Calculated properties

| formula | system | method | remark | net Rh loading per cycle at T = 100 °C [atoms/nm²] |
|---|---|---|---|---|
| AB-type thermal ALD of Rh on Rh(111) (A = [RhCl(CO)<sub>2</sub>]2, B = Zn(C<sub>2</sub>H<sub>5</sub>)<sub>2</sub>) | doses: 10 Pa for 2 s then 100 Pa for 10 s, with 5 s purges | a mean-field microkinetic model on RPBE//rev-vdW-DF2 (worse than guessing on published processes) | this model missed its lab check; the model has no sink for the precursor's carbon, so any that stays limits growth; saturation is unsure, as dense layers rebuild the surface; self-limited growth, with solid C favoured | 0.20 |